Simulation summary

With DFT-PBEsol, we obtain for orthorhombic UAu$_{2}$Al$_{2}$(1 1 0) in Cmme (8.5-Å-thick slab) (remark: not the ground state) a work function of 4.1 eV.